Simulation summary

Ta2W2Mo (space group R3m, No. 160), Ti-for-Mo substitution, 1 out of 7 | GGA-PBEsol | lattice constant a: 4.520 Å | lattice constant c: 13.79 Å | mean distance from the doped site to its 8 nearest neighbours: 2.776 Å | change in volume per atom: 0.109 %
RuCuAl4 (space group I422), Co substituting for Ru, 1 in 4 | GGA-PBEsol | lattice constant a: 5.924 Å | lattice constant c: 5.048 Å | mean distance from the doped site to its 10 nearest neighbours: 2.482 Å | change in volume per atom: -1.921 %
thortveitite (Sc2Si2O7), Hf-for-Sc substitution, 1 out of 6 | GGA-PBE | lattice constant a: 6.587 Å | lattice constant b: 8.614 Å | lattice constant c: 4.753 Å | mean distance from the doped site to its 6 nearest neighbours: 2.102 Å | change in volume per atom: 1.196 %
zircon-type ScPO4, As-for-P substitution, 1 out of 6 | r²SCAN | lattice constant a: 6.621 Å | lattice constant c: 5.860 Å | mean distance from the doped site to its 4 nearest neighbours: 1.679 Å | change in volume per atom: 1.905 %
2H-MoS2 (space group P63/mmc) | PBE+D3(BJ) | lattice constant a: 3.148 Å | lattice constant c: 12.08 Å [measured: a = 3.16 Å (2H)]
Ruddlesden-Popper Sr2MnO4 | LDA | lattice constant a: 3.706 Å | lattice constant c: 12.30 Å [measured: a = 3.787, c = 12.496 Å (β, K2NiF4 type, data taken at 300 and 4.2 K, neutron powder diffraction)]
NbWS2Se2 (space group P3m1) | PBE+D3(BJ) | lattice constant a: 3.287 Å | lattice constant c: 12.32 Å
SnGe4STe4 (space group R3m, No. 160) | GGA-PBE | lattice constant a: 4.208 Å | lattice constant c: 54.28 Å | density: 5.696 g/cm³ | mean distance to the nearest neighbour: 2.827 Å | shortest distance between two atoms: 2.750 Å